{"compound": "Au2Cu2AlIn3Te8", "space_group": "C2", "method": "DFT-HSE06", "remark": "doubtful: it includes the strain energy of another functional's geometry", "energy of mixing from AuCuIn2Te4 and AuCuAl2Te4 in the I-4 structure [meV/atom]": 4.071}